MgGe2O5 [P-1] by mBJ -> mean electron mass 0.42 m_e
B1 aluminium nitride, carbon atom occupying a nitrogen lattice site, 3.7% C by WC (remark: doubtful: the moment doesn't fit the electron count, so bands are partly filled on this k-mesh) -> net spin moment of the cell 0.782 μB, largest spin moment on one atom 0.268 μB
WSiC2(11-20) [R3m], 4.6 Å film by DFT-PBEsol -> surface energy 2.17 J/m2
FeSi-type PtAl(110), 6.9 Å film by DFT-r2SCAN (remark: doubtful: it includes the strain energy of another functional's geometry) -> surface energy 1.86 J/m2
Ge2AsP [Cm] by PBE+D3(BJ) -> mean electron mass 0.12 m_e
silver aluminum oxide [P63/mmc], mercury atom occupying an aluminum lattice site, under +1% of biaxial strain in the (0001) plane, 25% Hg by DFT-PBEsol -> lattice constant a 2.911 Å, lattice constant c 12.64 Å, mean distance from the doped site to its 6 nearest neighbours 2.282 Å, change in volume per atom 4.061 %
osmium [P63/mmc], cobalt substitutional, 1 in 36 by DFT-r2SCAN -> substitution energy 0.68 eV
B1 lead(II) telluride(001), 6.4 Å film by PW91 (remark: doubtful: it includes the strain energy of another functional's geometry) -> surface energy 0.17 J/m2
Li-Au compound Li3Au [Fm-3m], gallium atom occupying a lithium lattice site (next to 8 Li), 1 in 24 by DFT (LDA) (remark: doubtful: it includes the strain energy of another functional's geometry) -> substitution energy -0.40 eV
W2C [P-31m], Cl substituting for C (site 1 of 2), 1 in 9 by vdW-DF-C09 (remark: doubtful: it includes the strain energy of another functional's geometry) -> substitution energy 5.48 eV
Fe-Co-Ni compound Fe3CoNi3 [Imm2] by MACE-MPA-0 (machine-learned potential) -> bulk modulus 170 GPa
Ge3C [P-6m2] by revPBE -> density of states within about 0.2 eV of the Fermi level 0.247 states/eV per atom
cesium hexachloroiridate(111) [Fm-3m], 5.8 Å film by DFT-PBE -> work function 5.50 eV
tantalum tin sulfide (TaSnS4) [P2/m], 2D sheet, 1 layer by PBE+D3(BJ) -> mean distance to the nearest neighbour 2.493 Å, height between the outermost atoms 2.905 Å, lattice constant a 3.506 Å, lattice constant b 6.470 Å
IrCo2Al [Immm], (010) surface, 4.1 Å film by DFT-PBE -> net moment 0.81 μB/atom
bct indium metal(100), 7.7 Å film by DFT-r2SCAN -> mean distance to the nearest neighbour 3.194 Å, distance between the film's outermost nuclei 5.543 Å, shortest distance between two atoms 3.150 Å